Computed values

We ran B3LYP-D4/C-PCM on reaction of aqueous OH⁻ with the SiF3–AsH2 cluster (As-doped Si model) breaking the Si–As bond (associative attack at 1 molar etchant, with 3 more water molecules included explicitly) (remark: this method missed its lab check) and found that its free energy rise between the two structures that determine the ωB97M-V barrier (25 °C) is 44.8 kJ mol⁻¹.
When a free-standing (100) film of 6 cation layers cut from polar orthorhombic (Pca21) Hf0.5Zr0.5O2 (polar axis c, Hf and Zr in alternate planes, with 1 HF taken up on each face per 26 Å² cell) is calculated with r2SCAN+rVV10 (remark: not checked against measurements; the bare film is only metastable; sensitive to the arrangement of H), the ionization energy shift with respect to the bare film (referenced to the bulk band edge, average of both faces) is 0.14 eV.
We ran r2SCAN+rVV10 on the band of the symmetric Mo-N stretch of N bonded to two C and two Mo (mixed with the motion of the slab's own bonds; one mode per cell) at the reacting site after the step SiMe3(NMe2) → SiMe3* + NMe2* on bare Mo(110) (1.1 nm² cell) (remark: such values missed their lab check in r2SCAN+rVV10; the product may have lower forms) and found that its band position (harmonic approximation) is 314 1/cm and its harmonic vibrational frequency upon H-to-D isotopic substitution is 290 1/cm.
When a pair made of a Ga-on-As antisite defect and a Ga-on-As antisite defect in zinc-blende gallium arsenide in F-43m (charge +1, spin 1/2, about Cs symmetry, nucleus: As with 4 Ga at 2.44 to 2.47 Å, 4.18 Å from the atom with the most spin, mean of 2 alike) is calculated with PBEsol on HSE06 geometries (remark: the ground state is unsure), the ⁷⁵As NQCC is 11.8 MHz and the atomic spin population (Voronoi partitioning) is 0.046 electrons.
We ran harmonic transition-state theory on r2SCAN+rVV10//rev-vdW-DF2 on the reaction Si2H6* → SiH3SiH2* + H* on Si-terminated tetragonal MoSi2(112) precovered with 4.0 PF3 per nm² (1.24 nm² cell) (remark: the same calculation in rev-vdW-DF2 missed its lab check on clean surfaces' barriers; the surface itself rearranges; the layer rearranges into a lower form than its reference; an adsorbed state may be short-lived; the layer has a lower arrangement that the search missed; counts from the reactant's rearranged layer; the top may be too high, as its layer is in a higher form than the reactant's; the search may have missed a lower arrangement of the layer) and found that its log10 of the rate constant of the forward reaction in s⁻¹ at 200 °C is 7.4, its log10 of the rate constant of the forward reaction in s⁻¹ at 300 °C is 8.2 and its log10 of the rate constant of the forward reaction in s⁻¹ at 400 °C is 8.7.
We ran PBEsol on the band of the rock of CH3 bonded to Si (the 3rd highest in wavenumber of 3 such; one mode per cell) at the reacting site after the step Si-H* + SiMe3(NMe2) → Si-SiMe3* + HNMe2 on H/Si0.5Ge0.5(100)-(2×1) with two H per dimer (one on each atom) (1.2 nm² supercell) (remark: not checked against measurements; one random arrangement of the alloy; the product may have lower forms; rough, from few k-points) and found that its IR intensity per cell summed over both in-plane directions is 0.2 km/mol.
When wurtzite AlN with Mg on 8.33% of the cation sites and Hf on 8.33% of the cation sites ((0001) film at -3% biaxial strain, one quasi-random Al40Mg4Hf4N48 cell, uniform polarization reversal through the layered hexagonal structure) is calculated with r2SCAN+rVV10, the volume per cation at the transition state is 19.19 Å3, the c/a ratio in the transition-state geometry is 1.523 and the calculated bandgap energy (at the transition state) is 2.50 eV.
We ran rev-vdW-DF2 on the reaction Al(dmap)(CH3)* → Al(dmap)* + CH3* on Al/Cu-terminated θ-CuAl2(101) (dmap: 1-dimethylamino-2-propoxide) (remark: this method puts whole depositions too far uphill) and found that its reaction energy at infinite separation of the adsorbed species is 0.19 eV.
When the reaction H2O → OH* + H* (dissociative adsorption) on bare InP(110) facet (surface cell area 1.47 nm²) is calculated with transition-state theory on HSE06-D3(BJ)//r2SCAN+rVV10 (remark: r2SCAN+rVV10 missed its lab check on barriers), the log10 of the rate coefficient in s⁻¹ for crossing the barrier out of the adsorbed state at 400 °C is 1.3.
We ran LDA on Zn0.67Mg0.33O:Se (wurtzite, 8.33% of anion sites substituted) (stress-free, one Zn32Mg16O44Se4 SQS, homogeneous ferroelectric reversal along the path through the layered-hexagonal nonpolar reference) (remark: the same calculation in r2SCAN+rVV10 missed its lab check; real films switch at far lower fields) and found that its forward intrinsic coercive field (maximum-slope estimate from the switching path) is 21.6 MV/cm and its backward intrinsic coercive field (maximum-slope estimate from the switching path) is 19.2 MV/cm.
We ran r2SCAN+rVV10 on rescaled r2SCAN geometries on vacancy-trapped argon in palladium in Fm-3m (Ar adjacent to 12 Pd) (remark: not checked against measurements; run without spin, though r2SCAN would give the crystal moments; the small cell strains the interstitial, raising its energy) and found that its vacancy trapping energy of interstitial argon neglecting zero-point energy (positive when trapping is favorable) is 5.31 eV and its energy released when the vacancy captures an interstitial Ar atom (positive if exothermic, with r²SCAN zero-point correction) is 5.31 eV.
When V_O near the Al2O3/GaAs(001) interface (As-terminated GaAs) (a-Al2O3, 4.7 Å from interface 1 = upper As-terminated GaAs(001) surface in contact with Al2O3, 2×Al coordination) is calculated with HSE06 (remark: one site in one model; one charge is only metastable; a lower structure may be missing; this method missed its lab check; includes rebonding), the mass-weighted atomic displacement on charge capture or emission, ΔQ (+2/+1) is 10.2 amu^½ Å.
When Pd on Si's site in WSi2 in I4/mmm (rich limits set by the pure elements or spontaneous vacancies, ignoring other compounds) is calculated with PBEsol on r2SCAN geometries (remark: not checked against measurements; may not be converged with the cell's size), the defect formation energy of dissolved Pd, W-rich chemical potentials, bulk Pd reference is 1.17 eV and the defect formation energy of dissolved Pd, Si-rich chemical potentials, bulk Pd reference is 1.84 eV.
We ran harmonic transition-state theory on optB88-vdW//rev-vdW-DF2 on CH2CHCH* → CHCHCH* + H* on δ-Ni2Si(100) (b < a < c), Ni-terminated, 15.3 Si nm⁻² precoverage (1.05 nm² surface supercell) (remark: the same calculation in rev-vdW-DF2 missed its lab check on clean surfaces' barriers) and found that its log₁₀(k_−1/s⁻¹), reverse step, per site with θ = 1 for each reacting adsorbate, T = 300 °C is 2.0.
When an O atom (bonded to 1 Ga and 2 Zn; 3.36 Å from the defect) at an O vacancy holding one H (charge +1; as H on metal; the missing O was bonded to 3 Ga; nearest metals Ga at 1.8 Å, Ga at 1.9 Å, Ga at 2.5 Å, Zn at 3.4 Å and Zn at 3.6 Å) in amorphous oxide of Ga and Zn in the atomic ratio 1:2 is calculated with LAK on r2SCAN geometries (remark: such values missed their lab check; a learned potential made the glass; includes a lasting rearrangement of the glass), the oxygen-17 quadrupolar coupling C_Q is 4.61 MHz.
When Ru_Cu at the Al-terminated θ-CuAl2(001)/O-terminated α-quartz SiO2(0001) coincidence interface (area per solute 1.08 nm², supercell with 3:5 surface cells, rotation angle 15°, in-plane strains in SiO2 of 3.5% and -0.4%) is calculated with RPBE (remark: not checked against measurements; an idealized interface, with no sites tried inside the SiO2; the partner has distorted), the impurity segregation energy at the most favourable site with respect to a substitutional lattice site in bulk CuAl2 (negative = exothermic) is -0.60 eV.
We ran r2SCAN-D4/SMD//B3LYP-D4 on the aqueous cleavage of the Si-O bond of Si(OH)2-O in the ring Si(OH)2O(SiH2O)3 (a cluster model of SiO2) by HF with H3PO4 (microsolvated by 3 additional H2O, c(preassociated etchant) = 1 mol/L, associative path) (remark: this method missed its lab check) and found that its Gibbs free energy barrier at 25 °C (largest rise from the reactants or any preceding minimum) is 50.8 kJ mol⁻¹ and its log10 of the pseudo-first-order Eyring rate constant per bond in s⁻¹ at 25 °C and 1 mol/L preassociated etchant is 3.9.
When a C atom (bonded to O and Co; one of 5 alike) of intact adsorbed dicobalt hexacarbonyl tert-butylacetylene on clean monoclinic HfO2(-111) slab (surface coverage 0.76 nm⁻²) is calculated with HSE06 ΔSCF on r2SCAN+rVV10 geometries (remark: its lab check passed, but had no case like this; at best metastable, as a reacted form is lower; less sure, as electrons probably drifted into a level that the hole pulls down), the binding energy Eb of the carbon 1s level with respect to the vacuum level of the surface without adsorbates (calibrated to one measured line) is 292.55 eV.
We ran ωB97M-V/SMD//B3LYP-D4 on the conversion of CH3C(O)OOH and GeF(OH)(SiH3)2 to CH3COOH and GeF(OH)(SiH3)(OSiH3) in an aqueous medium (1 M undissociated species in pure water, implicit solvent only) (remark: checked against only a few measurements) and found that its G(products) − G(reactants) at 25 °C is -458.6 kJ mol⁻¹ and its electronic energy difference ΔEel (products minus reactants) is -462.8 kJ mol⁻¹.
When CH3CH(CH3)OH adsorbed on Rh(111) with a precoverage of 3.0 CH2CHCH2 nm⁻² (1.01 nm² surface supercell) is calculated with rev-vdW-DF2, the total net Bader charge summed over the adsorbate atoms is -0.07 e, the work function shift upon adsorption is 0.16 eV and the highest unscaled harmonic adsorbate frequency ω_max is 3301 1/cm.
We ran RPBE on rescaled r2SCAN geometries on the bound P–vacancy pair, with the vacancy on the Si site, in niobium disilicide in P6222 (P with 5 Nb and 7 Si neighbors, incl. vacancy formation, μ_P from PH3 with H2 released, μ_Si from pure Si) (remark: not checked against measurements) and found that its solution energy without ZPE correction is 0.10 eV and its solution energy including r2SCAN zero-point energy is -0.07 eV.
We ran DD-PBE0 on HSE06 geometries on a pair made of a Si-for-Al substitution and a Ca-for-Al substitution in alpha-alumina in R-3c (charge +2, spin 1, about C1 symmetry, nucleus: O with 4 Al at 1.88 to 2.15 Å and 1 O at 2.13 Å, 7.14 Å from the atom with the most spin) and found that its isotropic ¹⁷O HFCC is -32.3 MHz, its uniaxial hyperfine constant b of the oxygen-17 nucleus (A∥ = a + 2b) is -41.6 MHz, its ¹⁷O NQCC is -8.83 MHz and its atomic spin population (Voronoi partitioning) is 0.505 electrons.
When an ordered monolayer of the phosphonic acid C6H2F5O3P (R-PO(OH)2 → RPO3H* + ½ H2, R = pentafluorophenyl) on bare Al(111) surface (molecular coverage 2.9 nm⁻², 1 per periodic cell) is calculated with BEEF-vdW on rev-vdW-DF2 geometries (remark: not checked against measurements), the work function of the bare surface is 4.26 eV.
We ran r2SCAN on H_i in the interfacial region of HfSiO4 on Si(001) (0.1 Å into the Si from interface 1, the upper (001) face of Si against HfSiO4, bonded to 1 O at charge +1, bonded to 1 Si at charge -1, Fermi level at the VBM of Si, against H2 molecules) (remark: one site in one model; its rebonding leaves an atom further out short of a bond; not checked against measurements) and found that its E_form(q = 0) is 1.26 eV.